Calculations on Hf3GaN [Cmcm] with r2SCAN yield a bulk modulus of 170 GPa.
Calculations on CuGa2AsTe2 [I-4m2] with r2SCAN+rVV10 yield a bulk modulus of 63 GPa.
Calculations on Sr3Ga2N4 [Pnna] with r2SCAN+rVV10 yield a bulk modulus of 93 GPa.
With r2SCAN, we obtain for LiAu3Ga3 [R-3] a bulk modulus of 80 GPa.
With r2SCAN+rVV10, we obtain for SnSb4Te7 [P-3m1] a bulk modulus of 33 GPa.
Calculations on La3NiIr2 [Pnma] with r2SCAN yield a bulk modulus of 69 GPa.
With r2SCAN+rVV10, we obtain for Te2SO7 [Pmn2_1] a bulk modulus of 38 GPa.
Calculations on Ag2GaAlSe4 [I-4] with r2SCAN yield a bulk modulus of 58 GPa.
Calculations on CeAgCd [P6_3/mmc] with r2SCAN yield a bulk modulus of 52 GPa.
Calculations on C5H3O5N3 [Pna2_1] with r2SCAN+rVV10 yield a bulk modulus of 17 GPa.
In experiments on HgS (cinnabar), the bulk modulus is 19.4 GPa (isothermal, powder XRD). Calculations on metacinnabar (mercury(II) sulfide) with r2SCAN yield a bulk modulus of 58 GPa.
With r2SCAN, we obtain for LaMgNi2 [Pmma] a bulk modulus of 61 GPa.
Calculations on La3BiCu2O8 [Amm2] with r2SCAN yield a bulk modulus of 132 GPa.
With r2SCAN+rVV10, we obtain for Cd(OH)Cl [P63mc] a bulk modulus of 51 GPa.
Calculations on Ta2WRe [Fm-3m] with r2SCAN yield a bulk modulus of 281 GPa.
With r2SCAN, we obtain for Ni15ZnGe4 [P4/mmm] a bulk modulus of 209 GPa.
Calculations on CsCu2VSe4 [Ama2] with r2SCAN yield a bulk modulus of 22 GPa.
Calculations on SrLu7W8O32 [P1] with r2SCAN+U yield a bulk modulus of 162 GPa.
With r2SCAN+rVV10, we obtain for SrSm2S2F4 [I4/mmm] a bulk modulus of 105 GPa.
Calculations on NbSiO4 [I4_1/amd] with r2SCAN yield a bulk modulus of 218 GPa.
Experimentally, CuMoO4 (P-1) has a bulk modulus of 68 GPa (γ, third-order Birch-Murnaghan fit, B' = 3.1, high-pressure powder XRD). With r2SCAN, we obtain for cupric molybdate-III a bulk modulus of 105 GPa.
Calculations on HfPdCu [I4mm] with r2SCAN yield a bulk modulus of 164 GPa.
Calculations on Lu2Fe2P2N [C2/m] with r2SCAN yield a bulk modulus of 113 GPa.
Calculations on BaW2O6 [C2/m] with r2SCAN yield a bulk modulus of 104 GPa.
With r2SCAN, we obtain for Pu2Cu7 [R-3m] a bulk modulus of 106 GPa.
Calculations on Sc6In3O2 [I4/mmm] with r2SCAN+rVV10 yield a bulk modulus of 84 GPa.
Calculations on RbCdAuS2 [Pcca] with r2SCAN yield a bulk modulus of 22 GPa.
With r2SCAN+rVV10, we obtain for Sm2Se2S [Pnma] a bulk modulus of 73 GPa.
Calculations on Y4Ni3Zn [Pm] with r2SCAN yield a bulk modulus of 76 GPa.
Calculations on Ba2Lu(BO3)2Cl [P21/m] with r2SCAN+rVV10 yield a bulk modulus of 82 GPa.
With r2SCAN, we obtain for Mg2Cd2Te3Se [P-4m2] a bulk modulus of 41 GPa.
With r2SCAN+rVV10, we obtain for TiTe [P63/mmc] a bulk modulus of 63 GPa.